{"formula": "Pt6Se5Te", "sg": "R32", "xc": "PET-MAD-S 1.6 (machine-learned potential)", "remark": "doubtful: the cell and its end members may not have kept one structure", "enthalpy of mixing ΔH_mix from the P63/mmc end members PtTe and PtSe [meV atom⁻¹]": -8.809}
{"formula": "ordered PtTe0.5Se0.5", "sg": "P-6m2", "xc": "RPA@r²SCAN", "enthalpy of mixing ΔH_mix from the P63/mmc end members PtTe and PtSe [meV atom⁻¹]": -2.664}